DFT results

| compound | space group | method | mean atomic volume [A^3/atom] |
|---|---|---|---|
| BaIr | P63/mmc, no. 194 | r2SCAN+rVV10 | 29.7 |